At the r2SCAN level, Ho5Tl3 in Pnma (remark: 4f moments left out) shows a net magnetic moment of 0.06 μB/atom.